| crystal | space group | functional | C44 [GPa] | ν_H | aggregate compressional wave velocity V_P [km/s] | S-wave velocity of the polycrystalline material [km/s] | Θ_D (elastic) [K] |
|---|---|---|---|---|---|---|---|
| MgBePb2P4 | I-4 | PET-OMat-S (machine-learned potential) | 39.00 | 0.279 | 4.387 | 2.430 | 279.6 |
| tetragonal ScSbTe | P4/nmm | r²SCAN | 19.40 | 0.299 | 4.171 | 2.235 | 252.3 |
| tetragonal Nb₅Mn₄Ru | P4/mmm | SevenNet-0 (machine-learned potential) | 25.36 | 0.419 | 5.570 | 2.075 | 285.9 |
| tetragonal MgVIr₄Ga₂ | P4/mmm | MACE-MPA-0 (machine-learned potential) | 118.9 | 0.385 | 4.529 | 1.960 | 272.2 |